First-principles data

Lu2CoGa3 (space group P63/mmc) | DFT-PBE | ΔH_f -0.6 eV atom⁻¹
TiO2 (titania) (space group P42/nmc), fixed HfO2 cell | DFT-PBEsol | nearest-neighbor distance averaged over all atoms 1.945 Å | average nearest-neighbor distance at the 4-coordinate Ti site 1.945 Å